1. cubic Sn4Rh (Im-3m, #229): r2SCAN meta-GGA heat of formation 0.04 eV/atom
2. monoclinic Fe3LiK2Se4 (C2/c, #15): r2SCAN meta-GGA heat of formation -0.87 eV/atom
3. tetragonal V2BiNaO6 (I4mm, #107): r2SCAN+U heat of formation -2.18 eV/atom
4. Sc2BCl (R-3m): r2SCAN+rVV10 heat of formation -1.17 eV/atom